formula & symmetry & case & functional & remark & electron affinity [eV] & lab value \\
\hline
cubic rubidium hexaiodopalladate(IV) & - & (111) slab, 19.1 Å film & SCAN+rVV10 & - & 5.45 & - \\
InSbSe3 (100) surface & Pnma & 10.1 Å film & PBEsol+D3(BJ) & - & 4.88 & - \\
Al3InP3Sb (11-20) surface & R3m & 10.1 Å film & optPBE-vdW & - & 4.50 & - \\
NaIn2I3 & Immm & (001) surface, 14.3 Å film & r2SCAN & - & 3.09 & - \\
IrCsS2 (11-20) surface & P63/mmc & 9.4 Å film & r²SCAN+D3(BJ) & - & 2.33 & - \\
rhombohedral chromium trichloride & - & freestanding sheet, 2 layers & r²SCAN+rVV10 & - & 4.94 & - \\
Sn2Ge3SeTe4 (11-20) surface & R3m & 4.3 Å film & r2SCAN & - & 3.92 & - \\
Bi2AcLi3 (11-20) surface & P-3m1 & 7.1 Å film & HSE06 & - & 3.33 & - \\
YAP (yttrium monoaluminate) & - & (001) slab, 7.7 Å film & HSE12 & - & 2.16 & - \\
ordered Rb0.5K2.5As (11-20) surface & P3m1 & 8.7 Å film & r2SCAN & - & 2.05 & - \\
InSbSTe2 & Pm & freestanding sheet, 2 layers & HSEsol & doubtful & 5.31 & - \\
RbLiSnCl6 & P312 & (11-20) surface, 13.0 Å film & PBEsol+D3(BJ) & - & 4.89 & - \\
GaAlBi2 & I-42d & (110) surface, 4.5 Å film & LDA & - & 3.68 & - \\
KICl2 (potassium dichloroiodate(I)) & C2/c & (001) slab, 8.7 Å film & r²SCAN+D3(BJ)-ATM+SOC & - & 3.95 & - \\
SnHgSe2 & R3m & sheet, 1 layer & HLE17 & doubtful & 5.60 & - \\
Zn2CdSe3 (010) surface & Cc & 6.1 Å film & PBEsol & - & 3.86 & - \\
KSnF3 (potassium trifluorostannate(II)) & R-3 & (10-11) slab, 10.7 Å film & PBEsol & - & 1.45 & - \\
SiC (carborundum) & R3m & freestanding sheet, 1 layer & TASK & - & 1.77 & SiC (4H, P63mc): electron affinity 3.8 eV (approximate value) \\
SnZrS4 & Pmc21 & freestanding sheet, 1 layer & LAK & - & 6.05 & - \\
Sr2AsCl (11-20) surface & R-3m & 4.5 Å film & PBEsol & - & 2.37 & - \\
SnCu2Cl6 & - & freestanding sheet & HSE12s & - & 4.84 & - \\
ordered GaSe0.5S0.5 & R3m & freestanding sheet, 1 layer & LDA & doubtful & 3.82 & - \\
ordered PbS0.75Se0.25 (010) surface & P21/m & 4.2 Å film & LDA & - & 3.54 & - \\
MnNaRb2F6 & - & (100) thin film, about 12 Å thick, with H for the outermost F & r2SCAN & - & 4.02 & - \\